Computed values

Q: What does r2SCAN meta-GGA give for an O atom (bonded to 1 In and 2 Ga; 3.30 Å from the defect) at an O vacancy holding one H (charge +1; as H on metal; the missing O was bonded to 3 In and 1 Ga; nearest metals In at 2.2 Å, Ga at 2.3 Å, In at 2.3 Å, In at 2.7 Å and Ga at 3.6 Å) in am-InGaZnO₄ (remark: not checked against measurements; a learned potential made the glass; without the cell's charged background, about 0.2 eV higher per unit of positive charge; with the core hole its sign may differ)?
A: The initial-state ΔBE(O 1s) vs. the O mean in the defect-free film is 0.04 eV and the initial-state ΔBE(O 1s) vs. the same atom without the defect is -0.05 eV.